We ran r2SCAN+rVV10 on a neutral N atom on As's site in bare AlAs(110) (1.36 nm² cell) and found that its average N-host bond distance d_avg (surface atomic layer) is 1.85 angstrom, its mean N–host bond length d_avg at a site in the second atomic layer is 1.99 angstrom, its average bond length between N in the third atomic layer and its host neighbors is 2.02 angstrom, its fourth-layer mean N–host bond length is 2.01 angstrom and its mean distance from nitrogen in the sixth atomic layer to its bonded host neighbours is 2.02 angstrom.